First-principles data

monoclinic Bi$_{4}$Ti$_{3}$O$_{12}$, holes | r²SCAN + SOC (remark: The holes are so heavy that they may hop rather than move in bands, which the calculation assumes) | Seebeck coefficient at 900 K (doping 1e+18 per cm³) 799 μV/K | Seebeck coefficient at 900 K (doping 1e+19 per cm³) 601 μV/K | Seebeck coefficient at 900 K (doping 1e+20 per cm³) 402 μV/K | Seebeck coefficient at 900 K (doping 1e+21 per cm³) 204 μV/K
ZnBeSe2 (Cm), electrons | HSE06 + SOC | Seebeck coefficient at 900 K (doping 1e+18 per cm³) -632 μV/K | Seebeck coefficient at 900 K (doping 1e+19 per cm³) -435 μV/K | Seebeck coefficient at 900 K (doping 1e+20 per cm³) -245 μV/K | Seebeck coefficient at 900 K (doping 1e+21 per cm³) -91 μV/K